First-principles data

Task: estimate the PBEsol + a wind-force scattering model result for the migration of a lattice Pd atom into a neighboring V_Pd site in PdSi (Pnma) (2.88 Å jump with fractional vector -0.5, 0, 0.12) (remark: the same calculation in r2SCAN missed its lab check; its sign is often wrong in transition metals).
Answer: K (= Z*$_{w}$·ρ, j ∥ jump direction, negative along the electron flow) -169 uOhm cm

Task: estimate the RPBE + a wind-force scattering model result for the Zr solute–vacancy exchange jump into a neighboring Rh site of Rh (Fm-3m) (2.69 Å jump with fractional vector 0, 0.5, 0.5) (remark: the same calculation in r2SCAN missed its lab check; its sign is often wrong in transition metals).
Answer: K (= Z*$_{w}$·ρ, j ∥ jump direction, negative along the electron flow) 68 uOhm cm